Computed values

When YMg2In3 in Pmmm is calculated with DFT-PBEsol, the compression modulus is 53 GPa.

We ran r2SCAN+U, with PBEsol+U's ε∞ on rhombohedral SrBiMnFeO6 in R3 and found that its highest zone-centre vibrational frequency including the LO shift is 673 cm^-1.

When orthorhombic Ag2FeGeSe4 in Pmn2_1 is calculated with DFT (r2SCAN), the compression modulus is 53 GPa.

We ran DFT (r2SCAN) on Cu2Ga2SeS3 in C2 and found that its electron-phonon coupling strength calculated with r2SCAN at a hole concentration of 0.1 per atom is 0.22, its logarithmic average frequency of the Eliashberg function α²F(ω) from r2SCAN with 0.1 doped holes per atom is 15.2 meV, its r2SCAN-based critical temperature for superconductivity in anisotropic theory under p-type doping of 0.1 holes per atom is 0.0 K and its r2SCAN superconducting transition temperature at a doping of 0.1 holes per atom is 0.0 K.

We ran DFT (r2SCAN) on tetragonal Zr-Fe-Co compound Zr4FeCo in I422 and found that its hyperbolic bandwidth is 0.00 eV, its chroma C* is 5, its L* is 82, its CIE a* is -1, its b* value is 5 and its lowest plasma energy ħω_p over all polarisations is 2.45 eV.

When rhombohedral barium titanate is calculated with r2SCAN, on the structure from r2SCAN, of the electrons alone, at long wavelengths, the r2SCAN refractive index is 2.290 and the Δn (r2SCAN) is 0.109. As measured, BaTiO3 (P4mm) has a refractive index of 2.4 (average index) and a size of the birefringence of 0.064 (single crystal, at 600 nm).

We ran hybrid DFT (HSE06) on orthorhombic Ta3O7F in Cmmm and found that its calculated band gap E_g is 3.8 eV.

We ran hybrid DFT (HSE06) on trigonal Lu2O2(CN2) in P-3m1 and found that its formation energy per atom is -2.2 eV/atom.